Simulation summary

orthorhombic indium vanadate
functional: r2SCAN+rVV10
theoretical band gap: 3.6 eV

NaZnZr2F11 (C2/m, no. 12)
functional: r2SCAN
ΔHf: -3.6 eV/atom